Simulation summary

According to HSE, hydrogen in an interstitial position in ordered Cd0.75Zn0.25O in Pmn21 has a charge-state transition level (0/+) referenced to the VBM of 1.29 eV and a charge-state transition level (0/+) under the CBM of 0.01 eV.
According to r²SCAN, a dilute P impurity in BaRu2Ge2 in Fddd (remark: it replaces Ge; with a chemical potential of -1.17 eV for the replaced atom) has a solution energy referenced to the solute's elemental chemical potential of -2.63 eV.
At the r2SCAN with HSE06 band edges level, a platinum monovacancy in Mg2Pt3O8 in C2/m (Wyckoff 2a, (x, y, z) = (0, 0, 0), μ_i fixed by the compound's decomposition products) (remark: further charges may be stable) shows a defect formation energy ΔH_D,q (q = -1, E_F = E_V) of 4.44 eV, a defect formation energy ΔH_D,q (q = -2, E_F = E_V) of 4.96 eV, a defect formation energy ΔH_D,q (q = -3, E_F = E_V) of 7.30 eV and a defect formation energy ΔH_D,q (q = -4, E_F = E_V) of 10.42 eV.
At the r2SCAN+rVV10 with HSE06 band edges level, As on S's site in PtP2S6 in C2 (site 4c at 0.24 0.16 0.24) shows a charge-state transition level (0/+) referenced to the VBM of 0.51 eV and a charge-state transition level (0/+) under the CBM of 1.41 eV.